Crystal  Space group  System  Theory  Remark  Result
amorphous 1:4:1 indium-gallium-zinc oxide  -  Ga atom (bonded to 4 O at 1.83 to 1.95 Å) (the highest in coupling of 3 such), no defects, quench #7  r²SCAN  such values missed their lab check; a learned potential made the glass  ⁷¹Ga quadrupolar coupling constant C_Q 22.1 MHz; ηQ 0.24
SiH₃CH₃/CoSi(100) (Co/Si termination, acac precoverage 2.6 × 10¹⁴ cm⁻²)  -  1.56 nm² cell, acac: acetylacetonate  RPBE//rev-vdW-DF2  the same calculation in rev-vdW-DF2 missed its lab check on clean surfaces  E_ads (negative if bound) 0.14 eV
clean (010)-oriented NiSi surface (Pnma convention, b shorter than a and c)  -  Al atom (bonded to 2 C, and to Si of the surface) of intact adsorbed AlHMe2, adsorbed at a surface density of 0.89 × 10¹⁴ per cm²  r²SCAN ΔSCF on r²SCAN+rVV10 geometries  its lab check passed, but had no case like this; the thin slab distorts; the surface is metastable, as it has a lower form; partly dissociated, with a bond stretched by over 18%; its calibration, in a metal, may not carry over; at best metastable, as a reacted form is lower  Al 2p3/2 core-level binding energy (CLBE, Fermi-level reference, aligned to one measured peak) 72.55 eV
6-cation-layer rutile (P42/mnm) TiO₂(110) slab in vacuum  -  2×1 lateral cell (38 Å²), no adsorbates, 1 substitutional Y at Ti sites and 1 H_i, dopants in the subsurface cation layer  one-shot HSE06 on r²SCAN+rVV10 orbitals and geometries  not checked against measurements; the k-mesh can miss a band edge  IP (surface near the dopants) 8.46 eV; ionization energy at the surface far from the dopants 8.27 eV
(101)-oriented alpha-cristobalite SiO₂ with 4.9 Q3 Si-OH surface sites per nm²  -  band of the Si-O stretch of OH bonded to Si (mixed with the motion of the slab's own bonds; bend of OH bonded to Si; the higher in wavenumber of 2 such; 2 modes per cell) at the reacting site before the step O-MoCl4* + BEt3 → O-MoEtCl3* + BEt2Cl (earlier: MoCl5 binds at O-H and loses Cl as HCl), supercell cross-section 1.6 nm²  r²SCAN+rVV10  not checked against measurements  integrated IR absorption intensity per cell, polarised along the surface normal 280 km/mol
HCO adsorbed on Ru(0001) precovered with 1.9 chd per nm²  -  1.59 nm² cell, chd: 1,3-cyclohexadiene  rev-vdW-DF2  this method missed its lab check on clean surfaces; an adsorbed state may be short-lived; the clean surface's cell may differ in width  adsorption energy penalty vs. the clean surface (positive = weaker binding) 0.00 eV
amorphous In-Ga-Zn oxide (In:Ga:Zn = 1:3:6)  -  Zn atom (bonded to 4 O and 1 H; to 4 O without the defect; 1.72 Å from the defect) at interstitial H (charge -1; as H on metal; nearest metals Zn at 1.7 Å, Zn at 1.7 Å, Zn at 3.1 Å, Zn at 3.1 Å and Zn at 3.3 Å)  r²SCAN  not checked against measurements; a learned potential made the glass; usually not the lowest form at this charge; without the cell's charged background, about 0.2 eV higher per unit of positive charge; with the core hole its sign may differ  Zn 1s binding energy shift in the initial-state approximation, relative to the Zn mean in the pristine film 0.02 eV; initial-state zinc 1s core-electron binding energy minus that of the same atom without the defect -0.04 eV
amorphous In-Zn oxide (In:Zn = 2:1)  -  O atom (bonded to 3 In and 1 Zn at 2.01 to 2.22 Å), defect-free, quenched sample 5  HSE06 on r²SCAN geometries  such values missed their lab check; a learned potential made the glass; the sign means little, as η is near 1  ¹⁷O C_Q -1.93 MHz
Cu(100)-supported Re3 cluster  -  lowest in energy among the heaped or upright isomers  r²SCAN+rVV10  -  minimum intra-cluster Re-Re bond length 2.28 Å; closest contact with a surface Cu atom 2.48 Å; Q_Bader of the cluster 0.26 e; net Hirshfeld spin moment of the cluster 0.7 Bohr magnetons; cluster/support interaction energy with the isolated cluster kept at its adsorbed geometry (positive for attraction) 7.65 eV
slab of hexagonal wurtzite Al₀.₇₅Y₀.₂₅N(0001) in contact on both sides with the (0001) surface of short-circuited cobalt electrodes  -  8 cation planes thick, ordered alloy with zigzag chains of the rarer cation, hcp Co strained to fit the film, abrupt single-domain model, at the interface that the polarization points away from  r²SCAN+rVV10  not checked against measurements  areal density of contacts between yttrium in the film and cobalt in the electrode 10.7 per nm²; d_min(Y_film–Co_electrode) 2.82 Å; mean separation of film Y and electrode Co atoms in contact across the interface 3.09 Å
oxygen interstitial close to the amorphous HfO₂/amorphous InGaZn₄O₇ interface  -  interface 2, 0.3 Å deep in a-HfO₂, charge +2 bonded to 1 O, charge -2 bonded to 1 Hf + 1 In + 1 Zn  HSE06  one site in one model; a metastable level; includes a wider rearrangement of the stack; not converged with the cell's size; this method missed its lab check; includes rebonding  charge transition level above the a-InGaZn₄O₇ VBM for -2 → -1, at the fixed geometry of the initial charge state 0.38 eV; lattice relaxation energy following the vertical -2 → -1 transition 1.39 eV; configuration-coordinate difference ΔQ between the -1 and -2 charge states 6.7 amu^½ Å
(111)-oriented TiN with one NH on every N site of the next growth layer  -  surface N atom (bonded to H and 3 Ti, and to Hf of the adsorbate; donating an H bond to F; level with the adsorbate-free surface's top heavy atom; one of 3 alike) beside intact adsorbed HfF4, adsorbed at a surface density of 1.08 × 10¹⁴ per cm²  r²SCAN+rVV10  an idealized termination  bond distance R(N–H) 1.03 Å; shortest N-Ti bond distance 2.05 Å; maximum N–Ti bond length 2.12 Å; N–Hf bond length to the adsorbate 2.36 Å; length of the hydrogen bond donated to fluorine, measured between H and the acceptor 1.86 Å
hydrolytic cleavage in water of the silicon–chlorine bond on a halogen-etched silicon surface modeled as a Si(SiH₃)₃–Cl cluster  -  pure water, 6 explicit water molecules added, direct reaction, no adduct formed  ωB97M-V/C-PCM//B3LYP-D4  this method missed its lab check  Gibbs free energy barrier at 25 °C (largest rise from the reactants or any preceding minimum) 41.3 kJ mol⁻¹; log10 of the Eyring rate constant per bond (s⁻¹) in pure water at 25 °C 5.6
atomic H adsorbate on Si-terminated IrSi(011), indexed with b < a < c, with a preadsorbed Ir density of 19.1 per nm²  -  cell cross-section 1.57 nm^2  rev-vdW-DF2  this method missed its lab check on clean surfaces  H₂(g)-referenced formation energy -0.71 eV; adsorption energy penalty vs. the clean surface (positive = weaker binding) -0.34 eV
V atom inserted into amorphous NbN  -  atom relaxed after insertion at the largest voids, unweighted mean over sites  RPBE on r²SCAN geometries  not checked against measurements; a learned potential made the glass; the glass settled further at some sites  solution energy relative to bulk V -0.29 eV
MgO  -  Na-vacancy pair (NaMg–VO), charge +1, atom: Na with 5 O at 2.17 to 2.21 Å, part of the defect  r²SCAN ΔSCF  such values missed their lab check, which had only other elements  Na 1s XPS chemical shift vs. Na on the Mg site (q = -1) 1.49 eV; initial-state Na 1s binding-energy shift with respect to the Na_Mg defect with charge -1 1.51 eV; core-hole screening contribution to the Na 1s binding-energy shift with respect to substitutional Na_Mg with charge -1 -0.02 eV
(Ca, Hf) co-substituted perovskite SrTiO₃ (1 Ca on Sr sites and 1 Hf on Ti sites per 8 formula units)  -  one SQS realization, zero-stress geometry, s.g. P1, a ≤ b ≤ c in pseudocubic notation  r²SCAN+rVV10  this method missed its lab check; the perovskite cell's tilts and polarity may come from its cation order; the cell is polar, so this may be a frozen ferroelectric's response; omits the quantum motion that keeps real SrTiO3 non-polar  soft-mode frequency (E ∥ a) 100 1/cm; soft phonon frequency for polarization along b 83 1/cm; soft-mode frequency along the c axis 69 1/cm; Δε_soft/ε_ion along a 0.08; ratio of the soft-mode dielectric strength to the ionic permittivity along b 0.26; Δε_soft/ε_ion along c 0.12
the reaction AlH3(N(CH3)3)* → AlH2(N(CH3)3)* + H* on Mo(110) precovered with 8.0 Cl per nm²  -  1.12 nm² cell  rev-vdW-DF2  this method missed its lab check on clean surfaces' barriers; the layer rearranges into a higher form than its reference, and a lower one may exist; it may split as it lands; the barrier may be too high, as the path starts above the reactants' lowest state; the saddle has no imaginary mode on a rigid slab  reaction barrier measured from the adsorbed reactant 0.45 eV
ZrN  Fm3̄m, no. 225  Nb in an interstitial position (Nbᵢ)  RPBE on r²SCAN geometries  not checked against measurements  solution energy of Nb relative to bulk Nb 9.79 eV
In-Ga-O in the amorphous phase (In:Ga at. ratio 3:1)  -  O atom (bonded to 2 In and 1 Ga; 2.58 Å from the defect) at interstitial H (charge -1; as H on metal; nearest metals Ga at 1.7 Å, In at 2.3 Å, Ga at 2.9 Å, Ga at 3.2 Å and In at 3.3 Å)  LAK on r²SCAN geometries  such values missed their lab check; a learned potential made the glass; usually not the lowest form at this charge  ¹⁷O C_Q 5.73 MHz
polar Pca2_1 Hf₀.₅Zr₀.₅O₂(001) slab between the N faces of two TiN(111) electrodes shorted together  -  8 cation planes thick, ordered alloy, rock-salt TiN strained to fit the film, abrupt single-domain model, polarization counted from cubic fluorite, with 1 O removed for each outermost cation at its top interface  r²SCAN+rVV10  not checked against measurements; an electrode reconstructed; such voltages were far off in lab checks, mostly with the wrong sign  V_built-in (top-electrode minus bottom-electrode electron barrier, zero electric displacement) -1.33 V
a bilayer of α-In2Se3-type Al2Te3 (fourfold side down) on α-In2Se3-type Al2Te3 (fourfold side up) sliding from AcBbA BcCaB to AcBbA CaAbC stacking  -  sites lettered from the bottom, anions in capitals  optB86b-vdW  not checked against measurements; sensitive to the choice of valence shells; a change to the β form may be easier than sliding  sliding energy barrier 19.49 meV per unit cell; sliding energy barrier per unit area 1.346 meV Å⁻²
rutile GeO₂  -  Os at the Ge position (OsGe), total magnetic moment 3 μB for q = +1 and 2 μB for q = 0  HSE06  the spin is unsure; such energies were too low in their lab check  photon energy of vertical emission on electron capture at charge +1, if radiative 1.37 eV; E_opt (vertical), electron photoionization to the conduction band from charge 0 2.80 eV; vertical emission energy for recombination of a valence band hole with the defect in charge state 0 0.97 eV; vertical optical ionization energy, hole to the valence band, initial charge state +1 2.40 eV
amorphous 1:1:2 indium-gallium-zinc oxide  -  Zn atom (neighbours O at 1.87, 1.90 and 2.05 Å; nearest metal In at 2.78 Å; 2.41 Å from the defect) at an O vacancy holding one H (charge 0; as H on metal; the missing O was bonded to 1 In, 1 Ga and 2 Zn; nearest metals In at 1.6 Å, Zn at 2.3 Å, Zn at 2.4 Å, Ga at 2.4 Å and Ga at 3.5 Å)  HSE06 on r²SCAN geometries  a learned potential made the glass; this form is never the stable one in HSE06  s-orbital spin population in the atom's PAW sphere 0.022 electrons; p component of the local spin magnetization in the PAW sphere 0.037 electrons; d-orbital spin population in the atom's PAW sphere 0.018 electrons
bare hexagonal La2O3(0001)  -  ordered monolayer of the sulfonic acid C18H38O3S (R-SO3H → RSO3* + H*, R = octadecyl, H* on a surface anion), 3.74 molecules per nm², 2 per cell  r²SCAN+rVV10 on rev-vdW-DF2 geometries  this kind of calculation missed its lab check; such changes were mostly too negative; includes a rearrangement of the surface  Φ_coated − Φ_uncoated (step in E_vac at zero band bending) -0.20 eV
NH₂/NH-terminated β-Si₃N₄(0001) (6.0 NH₂/nm², 6.0 NH/nm²)  -  etch step (*N)2(*NH)SiF + HF(g) + H2O(g) → (*N)2SiF2···*NH2 + H2O(g) (HF adding across the Si-N back bond (to *NH), with H2O as the proton's relay; biaxially strained by -4%), supercell cross-section 1.38 nm²  RPBE//r²SCAN+rVV10  not checked against measurements; other bonds change too  reaction energy ΔEr (free reactants → free products) 0.87 eV; reaction energy ΔEr (free reactants to adsorbed products, desorption excluded) 0.79 eV; desorption energy E_des of the volatile product 0.07 eV
rutile SnO2  P42/mnm  Co on Sn's site, charge +1, spin 1, about C2v symmetry, nucleus: Sn with 6 O at 2.06 to 2.09 Å, 3.15 Å from the atom with the most spin, mean of 2 alike  HSE06  the ground state is unsure  integrated spin magnetization in the atom's Voronoi volume -0.002 electrons; s-orbital spin population in the atom's PAW sphere -0.001 electrons; integrated p spin density inside the atomic PAW sphere -0.001 electrons; d-orbital spin population in the atom's PAW sphere -0.001 electrons
SiF4 adsorbed on bare Pd(111)  -  coverage 0.95 per nm², intact  rev-vdW-DF2  the same calculation in r2SCAN+rVV10 missed its lab check  adsorption energy E_ads (negative = exothermic) -0.22 eV
GaAs(110) with OH and H coadsorbed one per site on all first-layer Ga and As atoms respectively  -  band of the bend of OH bonded to Ga (the lower in wavenumber of 2 such; 2 modes per cell) at the reacting site after the step O-H* + MoO2Cl2 → O-MoO2Cl* + HCl, supercell cross-section 1.4 nm²  r²SCAN+rVV10  the product may have lower forms  lowest harmonic frequency in the band 830 1/cm; highest harmonic frequency in the band 855 1/cm
gaseous SeH(OtBu)  -  name: (tert-butoxo)hydridoselenium  binary-encounter-Bethe (BEB) theory on G0W0 levels//ωB97X-D3(BJ)  not checked against measurements  total EI cross section (10 eV) 0.233 Å²; total EI cross section (12 eV) 0.850 Å²; total EI cross section (15 eV) 2.62 Å²; total EI cross section (20 eV) 6.65 Å²; total EI cross section (30 eV) 12.4 Å²; total EI cross section (50 eV) 17.0 Å²
cobalt interstitial in amorphous AlN  -  mean of per-cell minimum-energy sites  r²SCAN+rVV10 on r²SCAN geometries  not checked against measurements; a learned potential made the glass  charge-state transition level (+1/+2) referenced to the VBM 0.47 eV; charge-state transition level (0/+1) referenced to the VBM 1.60 eV; acceptor ionization energy (-1/0) 2.22 eV
4H-SiC  P63mc  Cl on C's site, 4H polytype, hexagonal (h) C site, charge -1  r²SCAN + T-matrix  not checked against measurements; the defect's scattering is probably a little low; a charged defect's resonance can depend on the cell's size  lowest-lying phonon scattering resonance frequency, phase-shift derived, sharp or broad 6.7 THz